Computed values

HSE06//r2SCAN+rVV10 predicts that initially bare 4H-SiC(11-20), after adsorbing 11.2 H per nm² (1.07 nm² cell) (remark: r2SCAN+rVV10 missed its lab check on level shifts) has an Ev of the slab's upper half relative to E_vac of -5.66 eV and a vacuum-referenced CBM projected on the upper half of the slab of -2.64 eV.